1. Y2Al2Sn in P4/mbm: r²SCAN width of the hyperbolic frequency range 0.00 eV, average interband dielectric loss factor ε″ over the 800–2500 nm band 45
2. VB in I41/amd: r²SCAN electronic density of states at the Fermi level N(E_F) 0.32 per eV per atom
3. argyrodite Li₆O₅PCl: r²SCAN 3p orbital population per P atom (occupied states) 1.1, centroid of the occupied P 3p PDOS (E_VBM = 0) -5.28 eV, 2p orbital population per O atom (occupied states) 5.2, centroid of the occupied O 2p PDOS (E_VBM = 0) -2.36 eV, 3p orbital population per Cl atom (occupied states) 5.7, centroid of the occupied Cl 3p PDOS (E_VBM = 0) -1.39 eV
4. In₂AuSr₂ in C2/m: r²SCAN spectral position of the reflectivity minimum 440 nm, dip reflectivity R_dip 42 %
5. La2Ni4SbP3 in P-4m2, 121Sb Mössbauer spectrum: r²SCAN isomer shift (IS) at the Sb site relative to InSb 0.32 mm/s, electric quadrupole interaction parameter eQV_zz for antimony 11.37 mm/s, electric field gradient V_zz at Sb -25.9 ×10²¹ V/m², η of the EFG at Sb 0.00
6. C₂₀H₂₀Cl₄CuN₁₄ in P1̄: HSE06 computed bandgap 2.87 eV
7. AlCuHf in Imma: r²SCAN width of the hyperbolic frequency range 0.00 eV, average interband dielectric loss factor ε″ over the 800–2500 nm band 41
8. Co₂Nb₄C in Fd3̄m: r²SCAN electric field gradient V_zz at Co 1.68 ×10²¹ V/m², η of the EFG at Co 0.00, modulus of the cobalt nuclear quadrupole coupling e²Qq/h 17.1 MHz, highest nuclear quadrupole resonance frequency of cobalt 3.66 MHz, electric field gradient V_zz at C -0.04 ×10²¹ V/m², η of the EFG at C 0.00
9. Sr2Pd3CuGa4 in P-4m2: r²SCAN formation enthalpy -0.64 eV per atom
10. BaNiAl6 in P4/mmm: r²SCAN modulus of the nickel nuclear quadrupole coupling e²Qq/h 3.80 MHz, highest nuclear quadrupole resonance frequency of nickel 1.90 MHz
11. In₉Co₂Ba in P6/mmm: r²SCAN color coordinate L* 82, CIE 1976 a* coordinate 2, colour coordinate b* -3, C* 3
12. AgPt₅ in P4/mmm: r²SCAN formation enthalpy 0.01 eV per atom
13. NiLaAs₂ in Cmcm: r²SCAN R at λ = 450 nm 45 %, R at λ = 550 nm 49 %, R at λ = 633 nm 51 %, R at λ = 650 nm 51 %
14. RbZnAuS2 in Cmme: r2SCAN+rVV10 shifted to the HSE06 gap n_∞ 2.30, high-frequency dielectric constant ε_∞ 5.30, real part of the complex refractive index at 589 nm 2.45, long-wavelength Δn 0.225, double refraction for 589 nm light 0.355, direct optical absorption onset E_onset at 1 μm⁻¹ 2.84 eV
15. Pt₃Co in I4/mmm: r²SCAN fractional change in magnetic moment per fractional change in volume 0.60, bulk modulus (K) 243 GPa
16. TlGeBrF₆ in P1: r²SCAN NN Ge–F separation 1.73 Å, NN Tl–F separation 2.26 Å, NN Tl–Br separation 2.63 Å
17. Al₈Sc₃Ca in P3m1: r²SCAN 3d orbital population per Sc atom (occupied states) 1.9, normalized first moment of the occupied Sc 3d projected density of states about E_F -1.40 eV, 3p orbital population per Al atom (occupied states) 2.4, normalized first moment of the occupied Al 3p projected density of states about E_F -3.27 eV
18. K3Hg4 in Immm: r²SCAN visible light transmittance of a 10 nm film 74 %, width of the hyperbolic frequency range 0.38 eV, average interband dielectric loss factor ε″ over the 800–2500 nm band 11
19. NiTaB in P2₁/m: r²SCAN ρλ product along the least favorable axis 49.8 ×10⁻¹⁶ Ω m²
20. AlEr₃C in Pm3̄m: r²SCAN average Bader volume of Er 17.8 Å^3, average Bader volume of Al 40.3 Å^3, average Bader volume of C 17.4 Å^3
21. Mo₂W₅Nb₅ in C2/m: r²SCAN unscreened plasma frequency 6.49 eV, rms Fermi velocity ⟨v_F²⟩^(1/2) 7.45 ×10⁵ m/s, λ × ρ_0 9.22 ×10⁻¹⁶ Ω m², smallest intraband plasma frequency 6.14 eV, largest principal plasma frequency 6.87 eV, ρλ product along the best axis 8.35 ×10⁻¹⁶ Ω m²
22. Mg2Ti2Pt3 in R3m: r²SCAN R at λ = 450 nm 42 %, R at λ = 550 nm 52 %, R at λ = 633 nm 60 %, R at λ = 650 nm 61 %
23. CaYPd6 in P-6m2: r²SCAN formation enthalpy -0.67 eV per atom
24. slawsonite (Al₂SrSi₂O₈): r²SCAN electron effective mass at 7° from the normal to the ab plane 0.46 m₀, electron mass transverse to that direction 0.48 m₀